r²SCAN gives CsRbAu2Hg2 [P-3m1] a principal component of the electric field gradient at the gold site of 17.6 ×10²¹ V/m², a (V$_{xx}$ − V$_{yy}$)/V$_{zz}$ at the Au site of 0.00, a magnitude of e²qQ/h at the Au site of 233 MHz, a highest Au NQR frequency of 116 MHz, a principal component of the electric field gradient at the mercury site of 32.9 ×10²¹ V/m² and a (V$_{xx}$ − V$_{yy}$)/V$_{zz}$ at the Hg site of 0.00.
r2SCAN+rVV10 gives AuGeTe [P21/c] a principal component of the electric field gradient at the gold site of 21.3 ×10²¹ V/m², a (V$_{xx}$ − V$_{yy}$)/V$_{zz}$ at the Au site of 0.24, a magnitude of e²qQ/h at the Au site of 282 MHz and a highest Au NQR frequency of 143 MHz.
r2SCAN+rVV10 predicts that wurtzite mercury sulfide [No. 186] has a principal component of the electric field gradient at the mercury site of 0.89 ×10²¹ V/m², a (V$_{xx}$ − V$_{yy}$)/V$_{zz}$ at the Hg site of 0.00, a magnitude of e²qQ/h at the Hg site of 8.32 MHz and a highest Hg NQR frequency of 4.16 MHz.
r²SCAN gives Nb$_3$V$_8$Au [No. 156] a principal component of the electric field gradient at the gold site of 2.78 ×10²¹ V/m², a (V$_{xx}$ − V$_{yy}$)/V$_{zz}$ at the Au site of 0.00, a magnitude of e²qQ/h at the Au site of 36.7 MHz and a highest Au NQR frequency of 18.4 MHz.
r2SCAN+rVV10 gives Cs$_4$Au$_2$BiAs [No. 38] a principal component of the electric field gradient at the gold site of -49.0 ×10²¹ V/m², a (V$_{xx}$ − V$_{yy}$)/V$_{zz}$ at the Au site of 0.10, a magnitude of e²qQ/h at the Au site of 648 MHz and a highest Au NQR frequency of 324 MHz.
r²SCAN predicts that Ba$_6$NiPd$_2$Au [No. 146] has a principal component of the electric field gradient at the gold site of -5.52 ×10²¹ V/m² and a (V$_{xx}$ − V$_{yy}$)/V$_{zz}$ at the Au site of 0.00.
r2SCAN+rVV10 gives AgHg$_2$InTe$_4$ [No. 121] a principal component of the electric field gradient at the mercury site of -0.65 ×10²¹ V/m², a (V$_{xx}$ − V$_{yy}$)/V$_{zz}$ at the Hg site of 0.00, a magnitude of e²qQ/h at the Hg site of 6.11 MHz and a highest Hg NQR frequency of 3.06 MHz.
r²SCAN gives LiMg$_4$PdAu$_2$ [No. 166] a principal component of the electric field gradient at the palladium site of -0.14 ×10²¹ V/m², a magnitude of e²qQ/h at the Pd site of 2.31 MHz, a highest Pd NQR frequency of 0.694 MHz and a principal component of the electric field gradient at the gold site of -1.26 ×10²¹ V/m².
r²SCAN gives CaAu$_2$Ga [No. 194] a principal component of the electric field gradient at the gold site of 3.11 ×10²¹ V/m² and a (V$_{xx}$ − V$_{yy}$)/V$_{zz}$ at the Au site of 0.00.
r²SCAN gives Tm$_5$Ir$_4$Si$_{10}$ [No. 127] a principal component of the electric field gradient at the iridium site of -8.49 ×10²¹ V/m², a (V$_{xx}$ − V$_{yy}$)/V$_{zz}$ at the Ir site of 0.48, a magnitude of e²qQ/h at the Ir site of 167 MHz and a highest Ir NQR frequency of 86.9 MHz.
r²SCAN gives ScAuGa2 [Cmcm] a principal component of the electric field gradient at the gold site of 9.14 ×10²¹ V/m² and a (V$_{xx}$ − V$_{yy}$)/V$_{zz}$ at the Au site of 0.58.
r²SCAN predicts that CaZrIr4Si4 [P4/mmm] has a principal component of the electric field gradient at the iridium site of -2.06 ×10²¹ V/m², a (V$_{xx}$ − V$_{yy}$)/V$_{zz}$ at the Ir site of 1, a magnitude of e²qQ/h at the Ir site of 40.7 MHz and a highest Ir NQR frequency of 23.5 MHz.